Computed values

At the r2SCAN + spin-orbit coupling level, mobile electrons in BaTe<sub>2</sub>O<sub>6</sub> (#63) shows a Seebeck coefficient at 900 K (doping 1e+18 per cm³) of -661 μV/K, a Seebeck coefficient at 900 K (doping 1e+19 per cm³) of -463 μV/K, a Seebeck coefficient at 900 K (doping 1e+20 per cm³) of -268 μV/K and a Seebeck coefficient at 900 K (doping 1e+21 per cm³) of -98 μV/K.
At the r2SCAN meta-GGA level, Ru<sub>4</sub>Al<sub>3</sub>B<sub>2</sub> (#123) shows a resistivity at 300 K (a) of 28 μΩ cm and a resistivity at 300 K (c) of 9.8 μΩ cm.